According to r2SCAN, MoP (space group P3m1, No. 156) has a density of electronic states g(E) within roughly 0.4 eV on either side of the Fermi level of 0.379 states/eV per atom.

According to r2SCAN, N_C (site 2 of 6) in NbSiC2 (space group P3m1, No. 156) (1 in 18) has a density of electronic states g(E) within roughly 0.4 eV on either side of the Fermi level of 0.363 states/eV per atom.

At the PBE level, TaNb3C4 (space group Pm-3m) shows a density of electronic states g(E) within roughly 0.4 eV on either side of the Fermi level of 0.358 states/eV per atom, an ω_max(Γ) of the simulation cell of 583.9 cm^-1 and a formation energy referenced to the Fm-3m phases of TaC and NbC of -1.350 meV atom⁻¹.

According to PBE, Cd_Bi in BiCu2Sb (space group P-6m2, No. 187) (under -2% of biaxial strain in the (0001) plane, 12.5% Cd) has a density of electronic states g(E) within roughly 0.4 eV on either side of the Fermi level of 0.402 states/eV per atom.

At the PBE level, Sn_Al (site 5 of 5) in Al7CuCa2 (space group Cmm2, No. 35) (1 in 21) shows a density of electronic states g(E) within roughly 0.4 eV on either side of the Fermi level of 0.274 states/eV per atom.

At the PBE level, Pt3NiAl4 (space group R3) (under -0.5% of biaxial strain in the (0001) plane ({111} on the underlying cubic axes)) (remark: doubtful) shows a density of electronic states g(E) within roughly 0.4 eV on either side of the Fermi level of 0.189 states/eV per atom.

According to PBEsol, Pt substituting for Ni (7-fold site) in CaNi4PbSi2 (space group P-6m2) (1 in 16) has a density of electronic states g(E) within roughly 0.4 eV on either side of the Fermi level of 0.575 states/eV per atom.

According to PBEsol, Al2Ru3Si (space group P-3m1, No. 164) has a density of electronic states g(E) within roughly 0.4 eV on either side of the Fermi level of 0.506 states/eV per atom, an arithmetic mean of the Voigt and Reuss shear moduli of 126.8 GPa, a Hill-averaged Young's modulus of 324.0 GPa, an ω_max(Γ) of the simulation cell of 359.4 cm^-1, a Drude plasma energy ħω_p averaged over directions of 6.013 eV and a Drude ħω_p (ab-plane component) of 6.271 eV.